DFT results

At the TM level, NbTi (Fd-3m, cubic) shows a mean atomic volume of 17.4 Å3/atom.

According to r²SCAN, TiSiO4 (F-43m, cubic) (+1.5% biaxial strain parallel to (001)) has a mean atomic volume of 20.7 Å3/atom.

At the PET-OMat-S (machine-learned potential) level, Cd4PbS5 (R3m) shows a mean atomic volume of 27.9 Å3/atom.

At the SevenNet-0 (machine-learned potential) level, Pt2Nb3Mo3 (R32, rhombohedral) shows a mean atomic volume of 16.7 Å3/atom.

At the r2SCAN+rVV10 level, Nb2Ti2CN3 (P4mm, tetragonal) shows a mean atomic volume of 10.2 Å3/atom.

At the r²SCAN level, ordered Zr1.5Ti0.5InC (P3m1, trigonal) shows a mean atomic volume of 17.6 Å3/atom.

According to GGA-PBEsol, Ni7PdSi4 (I-42m) has a mean atomic volume of 12.5 Å3/atom.

According to PET-MAD-S 1.6 (machine-learned potential), double perovskite TaLa2NaO6 (uniaxially strained by +3% along [100]) has a mean atomic volume of 13.9 Å3/atom.

According to GGA-PBEsol, Cu5Ag (F-43m) has a mean atomic volume of 12.6 Å3/atom.

At the GGA-PBEsol level, CsRbK2Au2Sb2 (Pm) (-1.5% biaxial strain in the (001) plane) shows a mean atomic volume of 35.4 Å3/atom.

At the GGA-PBEsol level, GaIn3BAs5 (Cm) shows a mean atomic volume of 23.6 Å3/atom.

At the r2SCAN+SOC level, HgPb4S3Se2 (I4mm, tetragonal) shows a mean atomic volume of 26.7 Å3/atom.

At the PET-OMat-S (machine-learned potential) level, Ge3C (R3m, rhombohedral) (uniaxially strained by -0.75% along [11-20]) shows a mean atomic volume of 17.6 Å3/atom.

At the GGA-PBEsol level, ordered Sr0.5Ca0.5AuGa (P-3m1, trigonal) shows a mean atomic volume of 22.4 Å3/atom.

According to GGA-PBEsol, BiRuSe (P21/c, monoclinic) has a mean atomic volume of 20.7 Å3/atom.

According to LDA, stannite ZnCu2SiTe4 has a mean atomic volume of 25.9 Å3/atom.

According to PET-MAD-S 1.6 (machine-learned potential), Ga2BN2P (Imm2, orthorhombic) (uniaxially strained by +1% along [001]) has a mean atomic volume of 11.6 Å3/atom.

According to HSE06+D3(BJ), SnHfS2Te2 (P3m1, trigonal) has a mean atomic volume of 25.3 Å3/atom.

At the r²SCAN level, CsLuO2 (P63/mmc) shows a mean atomic volume of 17.6 Å3/atom.

At the GGA-PBEsol level, ordered Ge0.25Si0.75 (Pmma, orthorhombic) (uniaxially strained by +2% along [100]) shows a mean atomic volume of 20.9 Å3/atom.

At the r2SCAN+D3(BJ) level, Bi4Se2S (R-3m, rhombohedral) (at 1.5 GPa) shows a mean atomic volume of 28.8 Å3/atom.

At the r2SCAN+rVV10 level, MgZn5CdSe7 (Cm) shows a mean atomic volume of 23.7 Å3/atom.

At the r2SCAN+D3(BJ) level, Al6Cu2RhPt3 (I4mm, tetragonal) (-1% biaxial strain parallel to (001)) shows a mean atomic volume of 13.4 Å3/atom.

At the vdW-DF3-opt2 level, OsSrLi2O6 (Fm-3m, cubic) shows a mean atomic volume of 15.1 Å3/atom.